First-principles data

Measurements on Zn0.8Mg0.2O (alloy, wurtzite, P63mc) find an optical gap of 3.75 eV (film, 300 K, nominal composition, Mg fraction 0.1725 by EDX, Tauc plot of absorption). MgZn4O5 (I4/mmm, No. 139) was studied in DFT-PBEsol, where its calculated E_g equals 1.24 eV.
Within DFT-HSE06, ZrTaTi2 (Fm-3m, No. 225) is found to have a calculated E_g of 0.00 eV.
Within PBEsol0, SnC (P3m1, No. 156) (+2.4% biaxial strain in the (0001) plane) is found to have a calculated E_g of 1.90 eV.
When unstrained BeS (F-43m) is measured, the band gap is 5.5 eV. Within DFT-PBEsol, B3 BeS (+2% biaxial strain in the (111) plane, other dimensions held) is found to have a calculated E_g of 2.90 eV.
Within GLLB-SC, spinel Ge2SiN4 (+3% biaxial strain in the (111) plane, other dimensions held) is found to have a calculated E_g of 2.99 eV.
D019 WCo3 (P63/mmc) (-1.5% biaxial strain in the (10-10) plane) was studied in BEEF-vdW, where its calculated E_g equals 0.00 eV.
Sn3S2Se4 (P3m1, No. 156) was studied in optB88-vdW, where its calculated E_g equals 0.45 eV.
Experiment gives ZrO2 (tetragonal, P42/nmc) at ambient pressure a band gap of 5.8 eV. Within DFT-HSE06, ZrO2 (P42/nmc, No. 137) (at 20 GPa) is found to have a calculated E_g of 5.69 eV.